First-principles data

1. Fe4CoAs4 (Cm): DFT-r2SCAN volumetric mass density 7.31 g/cm3, energy of cohesion 3.96 eV atom⁻¹, DOS at the Fermi level 0.37 per eV per atom
2. PtHf7V8W4O48 (P1): DFT-r2SCAN formation energy -2.77 eV atom⁻¹
3. CaTa2O6 (Pbcn): DFT-r2SCAN static dielectric constant κ 16.0; vs experiment: CaTa2O6 (phase not stated): static permittivity 21.2 (ceramic, sintered at 1600 C)
4. Sr3Al2Si3O12 (Ia-3d): DFT-r2SCAN volumetric mass density 4.39 g/cm3, energy relative to competing phases 82 meV per atom, energy of cohesion 6.24 eV atom⁻¹
5. RbNi2GeO3(AsO4) (R-3), (0001) surface: r2SCAN+U+rVV10 surface energy per unit area 0.22 J m-2
6. Ca2Au2O7 (Fd-3m): DFT-r2SCAN formation energy -1.22 eV atom⁻¹
7. LuSbSe3(110) surface (C2/c), slab: large: the study of adsorption in HSE06+D4 (starting from r2SCAN+rVV10's structures) ΔE_ads(CO) at the HSE06-D4 level -0.66 eV
8. RhPt2 (I4/mmm): r2SCAN+rVV10 formation energy -0.03 eV atom⁻¹